- zinc blende gallium monoarsenide (F$\bar{4}$3m), iron on the gallium site, net spin 5 μB at charge 0 and 4 μB at charge -1: HISS (remark: such values missed their lab check) E$_{rel}$ (q = 0, from the q = -1 geometry) 0.09 eV, Huang–Rhys factor for lattice relaxation after the charge-state change -1 → 0, evaluated in charge state 0 4.0, ħΩ (charge 0, 0/-1 configuration coordinate) 21 meV, E$_{rel}$ (q = -1, from the q = 0 geometry) 0.09 eV, Huang–Rhys factor for lattice relaxation after the charge-state change 0 → -1, evaluated in charge state -1 4.0, ħΩ (charge -1, 0/-1 configuration coordinate) 22 meV
- HBr on clean tetragonal SrTiO$_{3}$(001) with an outermost TiO$_{2}$ layer, coverage 0.83 per nm², intact: HSE06-D3//r2SCAN+rVV10 (remark: not checked against measurements; the real surface's reconstruction is left out; at best metastable, as a reacted form is lower in r2SCAN+rVV10) adsorption energy E$_{ads}$ (negative = exothermic) -0.46 eV
- indium monophosphide (InP) (F$\bar{4}$3m), copper on the indium sublattice at the In-core 30° Shockley partial dislocation, Burgers vector 1/6⟨112⟩, line along ⟨110⟩, glide plane (111), core structure: glide set, with its core atoms paired along the line, one defect per 16.7 Å of line: HSE06 on r2SCAN geometries (remark: the same calculation in r2SCAN missed its lab check in Si) binding energy to the dislocation (positive = attractive) at a Fermi level 0.83 eV above the VBM 1.61 eV, binding energy to the dislocation (positive = attractive) at a Fermi level 1.33 eV above the VBM 0.61 eV
- amorphous In-Ga-Zn-O (In:Ga:Zn = 3:1:1), O atom (bonded to 3 In and 1 Zn; 3.05 Å from the defect) at an O vacancy holding two H (charge +2; as one H on metal and a hydroxyl; the missing O was bonded to 1 In and 2 Ga; nearest metals Ga at 1.9 Å, Ga at 2.2 Å, In at 2.8 Å, In at 3.4 Å and In at 3.5 Å): DFT-r2SCAN (remark: such values missed their lab check; a learned potential made the glass) ¹⁷O quadrupolar coupling constant C_Q 3.72 MHz, EFG asymmetry parameter η 0.13
- Hf substituting for one Si atom in the outermost layer of the Mo/Si-terminated tetragonal MoSi$_{2}$(110) surface: rev-vdW-DF2 vertical offset of Hf above the highest atoms of the clean substrate 0.25 Å, off-center displacement of Hf 0.26 Å, minimum Hf–Si interatomic distance 2.63 Å, minimum Hf–Mo interatomic distance 2.70 Å, Bader charge on Hf 1.18 e, maximum host-atom displacement Δr$_{max}$ 0.12 Å
- a 5-atom Nb cluster on bare α-Al2O3(0001), lowest form found, unreacted with the surface: rev-vdW-DF2 (remark: the same calculation in r2SCAN+rVV10 missed its lab check) binding energy per atom relative to isolated adatoms (positive = bound) 1.97 eV, ΔE for detaching one adatom to infinite separation on the surface 2.73 eV, formation energy per metal atom (reference: bulk metal) 1.92 eV, E$_{frag}$ (3 + 2 atoms, fragments adsorbed) 3.38 eV
- decomposition of SiH$_{2}$I$_{2}$* to SiH$_{2}$I* + I* over silicon-terminated tetragonal WSi$_{2}$(112) with preadsorbed bromine (6.4 atoms/nm²), 1.24 nm² cell: rev-vdW-DF2 (remark: this method missed its lab check on clean surfaces' barriers; the surface itself rearranges; the layer rearranges into a higher form than its reference, and a lower one may exist; the layer has a lower arrangement that the search missed) reverse E$_{a}$ relative to isolated adsorbed products 1.50 eV
- Zn_Zr in a-Zr$_{41}$Si$_{11}$N$_{48}$, mean over sites: DFT-r2SCAN (remark: not checked against measurements; a learned potential made the glass; other atoms move most in some hops; some hops don't start from their lowest state; some hops differ from the host atom's; only 2 sites gave a value; sites were chosen for an easy hop of the host's atom) vacancy-hop activation energy relative to Zr self-diffusion (migration barrier difference minus binding energy) -1.53 eV
- reaction NiCp2* → Ni(Cp)* + (Cp)* on Ni/Si-terminated NiSi(111) precovered with 2.6 H per nm², 1.54 nm² cell: RPBE//rev-vdW-DF2 (remark: DFT didn't follow the whole path; the clean surface's value is doubtful) ΔΔE_TS (covered − clean, each vs. gas phase) 0.40 eV
- Ta (Im-3m), Bi on Ta's site at the ⟨100⟩ edge dislocation, Burgers vector ⟨100⟩, line along ⟨011⟩, glide plane (011), one defect per 9.3 Å of line: r2SCAN on PBEsol geometries (remark: this method missed its lab check) dislocation binding energy E$_{b}$ (E$_{b}$ > 0 means attraction) 0.69 eV
- 4H-SiC(0001), with one OH on each top Si atom, reaction O-H* + Si2Cl6 → O-Si(SiCl3)Cl2* + HCl (first ligand exchange; SiCl3 = trichlorosilyl), 0.98 nm² cell: transition-state theory on rev-vdW-DF2//r2SCAN+rVV10 (remark: r2SCAN+rVV10 missed its lab check on barriers; on the hexagonally stacked one of this polytype's two terraces) log_10 k(300 °C) for barrier crossing by the adsorbed reactant (k in s⁻¹) -2.8, log_10 k(400 °C) for barrier crossing by the adsorbed reactant (k in s⁻¹) -0.7
- initially bare anatase TiO$_{2}$(001) surface at an adsorbed HF coverage of 1.6 nm⁻², reaction HF(g) → HF(surface, split or whole), 1.28 nm² cell: rev-vdW-DF2//r2SCAN+rVV10 (remark: not checked against measurements; a rebuilt layer, which a real surface needn't reach; the starting surface has a lower form) mean energy of reaction for raising the coverage from 0.8 per nm² to this value -2.34 eV